{"formula": "low-density amorphous InGaZnO4 (5.24 g/cm³)", "case": "O atom (bonded to 1 In and 2 Ga; 2.52 Å from the defect) at an O vacancy holding one H (charge -1; as H on metal; the missing O was bonded to 2 Ga and 1 Zn; nearest metals Ga at 1.4 Å, Ga at 1.4 Å, Zn at 1.9 Å, Ga at 3.8 Å and In at 3.8 Å)", "xc": "LAK on r2SCAN geometries", "remark": "such values missed their lab check; a learned potential made the glass; metals trap two of the electrons, and in HSE06 such forms are almost never as stable as charge +1", "¹⁷O C_Q [MHz]": 4.55}